Calculations on tetragonal Ga4Mg7PbAg4Se16 [P-4, no. 81] (anion: Se) with HSEsol yield a ΔE_hydrolysis (to H2Se) of -0.22 eV per H₂O.